Task: estimate the PBEsol result for the (100) surface of MnPt7Ge2 [I4/mmm] (3.9 Å film).
Answer: spin polarisation near the Fermi level 2.13 % and largest spin moment on one atom 3.975 μB

Q: What does r2SCAN give for a (010) surface slab of Ru2CuAl3 (t_film ≈ 12 Å, surface ∥ parent {110}_cubic, outermost Ru → Co) (remark: doubtful)?
A: The work function is 4.7 eV.